CaMg2Au3 (P4/mmm) / PET-OMat-S (machine-learned potential) / volume: 20.0 Å³/atom
CsCl-type RhIn (#221) / LDA / density of states within about 0.4 eV of the Fermi level: 0.523 states/eV per atom
hexagonal Ti<sub>6</sub>PtSn<sub>2</sub> (#189), lead incorporated on the tin sublattice, 1 in every 6 substituted / LDA / density of states within about 0.4 eV of the Fermi level: 1.131 states/eV per atom
tetragonal Li<sub>2</sub>TlI<sub>3</sub> (#115), neutral iodine interstitial, 48-site supercell / rev-vdW-DF2 / net spin moment of the cell: 0.995 μB / largest spin moment on one atom: 0.233 μB
chalcopyrite ZnSiP<sub>2</sub> (#122), ruthenium incorporated on the zinc sublattice, x_Ru = 6.25% / HSE06 (remark: doubtful) / theoretical widest gap near the Fermi level: 0.990 eV; vs lab value: undoped ZnSiP2 (chalcopyrite, I-42d): band gap 2.17 eV
rhombohedral ordered Mg<sub>0.2</sub>Hg<sub>0.4</sub>Zn<sub>0.4</sub>Te (#160) / PET-OMAD-S (machine-learned potential) / volume: 31.6 Å³/atom
orthorhombic Ir<sub>2</sub>S<sub>3</sub> (#60) / PBEsol / volume: 15.4 Å³/atom
monoclinic ZrTi<sub>3</sub>Nb<sub>3</sub> (#11) / PBEsol / lowest optical phonon at the zone centre (negative if imaginary): 36.92 cm⁻¹
tetragonal RuS (#129), 2D form, 1-layer / HSE06+D3(BJ) / density of states within about 0.2 eV of the Fermi level: 0.208 states/eV per atom
rhombohedral BaCuZn<sub>2</sub> (#160), (11-20) slab, thickness t = 6.5 Å / PBEsol / work function: 2.33 eV
W2S2TeSe (Imm2) / MS-PBEl (remark: doubtful: it includes the strain energy of another functional's geometry) / energy of formation: -0.45 eV/atom
hexagonal Mg<sub>2</sub>Mo<sub>3</sub>O<sub>8</sub> (#186), tungsten incorporated on the molybdenum sublattice, 1 in every 6 substituted / vdW-DF2 (remark: doubtful: it includes the strain energy of another functional's geometry) / substitution energy: -0.06 eV
cubic NbFe<sub>2</sub> (#227), neutral antisite niobium on the iron sublattice, 24-site supercell / PBEsol+DMFT / largest lasting moment of a d shell in the paramagnet: 0.817 μB / largest instantaneous moment of a d shell: 2.004 μB
TiSnPtSe6 (P312), sheet, 1 layer / HSE06 / theoretical smallest direct gap: 1.369 eV
Nb6RhAu (Pm-3), Cd substituting for Au, 1 in 4 / r²SCAN+SOC / density of states within about 0.4 eV of the Fermi level: 0.933 states/eV per atom
Pd6CuSn2 (P42/mnm), Ni substituting for Pd (13-fold site), 1 in 24 / HSE06 / density of states within about 0.4 eV of the Fermi level: 0.302 states/eV per atom